Simulation summary

Au2N4TeSe [P1] by r2SCANh → calculated bandgap energy 1.66 eV